DFT results

formula  symmetry  case  functional  remark  result  experiment
AlCu2MnSe4  I-4  (110) surface plane, CuMnSe2-terminated, with CuAlSe2 beneath  r²SCAN  -  work function φ 5.59 eV  -
hexagonal digallium trisulfide  P61  V_Ga center, Wyckoff 6a (0.01, 0.33, 0), at the chemical potential limit that most favors the defect  r2SCAN with HSE06 band edges  further charges may be stable  E_form at the VBM (q = +3) 1.01 eV; E_form at the VBM (q = +2) 0.86 eV; E_form at the VBM (q = +1) 1.46 eV; E_form at the VBM (q = 0) 2.20 eV; E_form at the VBM (q = -1) 2.90 eV; E_form at the VBM (q = -2) 4.68 eV  -
rutile tin(IV) oxide  P42/mnm  Ag_Sn center  HSE  -  (+1/0) charge transition level above the VBM 0.86 eV; (+1/0) charge transition level below the CBM 1.98 eV; (0/−1) charge transition level above the VBM 1.40 eV; (0/−1) charge transition level below the CBM 1.44 eV; (−1/−2) charge transition level above the VBM 2.80 eV; (−1/−2) charge transition level below the CBM 0.04 eV  -
Ba4O10Sn3  I4/mmm  (105) surface plane, terminated by a half-occupied layer of Ba2O, with O beneath  r²SCAN  -  direction-averaged surface stress (tensile positive) 0.1 N/m  -
LuO4Y  Cm  (010) surface plane, LuO4Y-terminated, with LuO4Y beneath  r²SCAN  -  energy of filled surface states above the top of the valence band 0.49 eV; unoccupied surface-state position below the conduction band edge 0.71 eV; direction-averaged surface stress (tensile positive) 0.8 N/m  -
BaSn2  P-3m1  (0001) surface plane, terminated by a half-occupied layer of Ba, with Sn beneath  r²SCAN  -  work function φ 1.52 eV  -
wurtzite zinc monoxide  -  Si_Zn center, at the defect's most favorable μ limit  r2SCAN with HSE06 band edges  further charges may be stable  formation energy (EF = Eg/2) -1.54 eV  -
ZnS  P3m1  Cu on Zn's site, site 1b at 1/3 2/3 0.75  HSE  -  (0/−1) charge transition level above the VBM 1.09 eV; (0/−1) charge transition level below the CBM 2.29 eV  ZnS (phase not stated): defect level above the valence band = 1250 meV (for Cu, acceptor), defect level above the valence band = 1.3 eV (for Cu, acceptor, approximate)
hafnium oxyphosphate  Cmce  -  r²SCAN  -  calculated minimum direct band gap with spin-orbit coupling 5.66 eV  -
ordered InAs0.75P0.25  Pmm2  V_In center, crystallographic site 1a located at 0, 0, 0  r2SCAN+rVV10 with HSE06 band edges  further charges may be stable  ZPL position for hole capture by a center of charge -3 0.39 eV; relaxation energy E_rel (hole capture, initial charge -3) 0.09 eV; emission maximum assuming radiative hole capture by a center of charge -3 0.30 eV; free-to-bound emission linewidth at 300 K (hole capture in charge state -3) 0.16 eV  -
BiCuPtS3  P212121  (001) surface, ending in Cu over 2 S, from the bulk band edges  HSE  -  valence band maximum below the vacuum level 5.53 eV  -
As2Ru3Ti2  R3m  (01-12) surface plane, Ru-terminated, with 2 Ti beneath  r²SCAN  -  work function φ 4.10 eV  -